Task: estimate the r²SCAN+rVV10 result for a free-standing (011) film of 10 cation layers cut from polar orthorhombic (Pca21) Hf0.5Zr0.5O2 (polar axis c, Hf and Zr in alternate planes, bare) (remark: not checked against measurements; it may have no barrier to the lower form; only metastable).
Answer: effective coordination number in cation layer 1 (counted from the polarization's positive face) 4.5, effective coordination number in cation layer 2 (counted from the polarization's positive face) 6.3, effective coordination number in cation layer 3 (counted from the polarization's positive face) 6.6, effective coordination number in cation layer 4 (counted from the polarization's positive face) 6.5, effective coordination number in cation layer 5 (counted from the polarization's positive face) 6.5 and effective coordination number in cation layer 6 (counted from the polarization's positive face) 6.5